DFT results

r²SCAN predicts that Sc2CuAl3 (P63/mmc) (remark: the magnetic order is undecided) has a net magnetic moment of 0.1 μB/atom.

r²SCAN predicts that the (001) face of C$_4$Ta$_2$Ti$_3$ (C2/m, #12) has a work function of 3.8 eV.

GGA-PBEsol predicts that Bi$_2$CuO$_4$ (P4/ncc, #130) has a formation energy of -1.1 eV/atom.

r²SCAN predicts that the (10-10) face of AlCaGe$_2$ (P-3m1, #164) has a surface energy of 0.8 J/m2.

HSE06 with spin-orbit coupling where it matters, at 300 K predicts that β-SrCN2 (R-3m) has a density-of-states mass of the electrons in HSE06 of 0.59 mₑ.

r2SCAN+rVV10 gives Ga$_4$Na$_2$O$_7$ (P-31m, #162) a formation energy of -2.1 eV/atom.

r²SCAN predicts that CaCu$_3$Ga$_2$O$_{12}$Sb$_2$ (Pn-3, #201) has a shear modulus of 106 GPa and a Young's modulus of 273 GPa.

r²SCAN predicts that a dilute Ge solute in C$_2$HfNb$_2$ (Immm, #71) has a heat of solution of Ge on C's site of 2.38 eV, a heat of solution of Ge on C's site at saturation of 3.77 eV and a change of volume by one atom of Ge on C's site of 14.2 Å³.

RPBE gives Ag$_4$InMg$_3$ (R-3m, #166) an adsorption energy of H by RPBE of 0.15 eV.

r²SCAN gives LiMn$_3$O$_6$ (I4$_1$/amd, #141) a shear modulus of 67 GPa and a Young's modulus of 170 GPa.

HSE predicts that inverse spinel O$_4$SnZn$_2$ (P4$_1$22, #91) has a calculated band gap of 3.3 eV.

In the lab, Al4C3 (R-3m) shows a density of 2.95 g/cm³ (D71). HSE predicts that rhombohedral Al$_4$C$_3$ has a calculated least direct gap of 2.90 eV, a density of 2.99 g/cm³ and an energy above competing phases of -177 meV/atom.

r²SCAN gives Ti5FeSb2 (I4/mcm) (remark: the magnetic order is undecided) a largest atomic moment of 2.29 μB, a magnetisation of 0.21 T, a size of the spin polarisation at Fermi level of 17 % and a lead of parallel spins over the best other order of 2 meV per magnetic atom.

HISS gives stannite CuGaSe$_4$Zn$_2$ (I-42m, #121) a calculated band gap by HISS of 2.32 eV and a calculated excess of the least direct gap over the band gap by HISS of 0.00 eV.

an optimally tuned hybrid (PBE-based, with a spin-orbit correction) predicts that ZnIn2SnO6 (R3) has a calculated excess of the least direct gap over the band gap, by the optimally tuned hybrid of 0.03 eV.

r²SCAN gives the (103) surface of LiPdBi (I4mm) a surface energy of 0.5 J/m2.